| formula | symmetry | case | method | remark | ¹⁷O A-tensor eigenvalue of smallest magnitude [MHz] | ¹⁷O A-tensor eigenvalue of intermediate magnitude [MHz] | ¹⁷O principal hyperfine coupling constant (largest in magnitude) [MHz] | core-polarisation term of the isotropic ¹⁷O HFCC [MHz] |
|---|---|---|---|---|---|---|---|---|
| HfO₂ (hafnium dioxide) | Pca2₁, No. 29 | Ti–H defect pair (Ti_Hf–Hᵢ), charge 0, spin 1/2, about C1 symmetry, nucleus: O with 1 Ti at 2.09 Å and 3 Hf at 2.11 to 2.21 Å, 2.09 Å from the atom with the most spin | DFT-HSE06 | the electron may be partly the host's own | -0.67 | 3.74 | 4.55 | -0.38 |
| alpha-Al2O3 | R-3c | Ge on Al's site next to Hf on Al's site, charge -1, spin 1/2, about C3 symmetry, nucleus: O with 4 Al at 1.81 to 2.02 Å, 4.2 Å from the atom with the most spin, mean of 3 alike | DFT-HSE06 | - | -3.00 | -3.03 | -4.32 | 0.20 |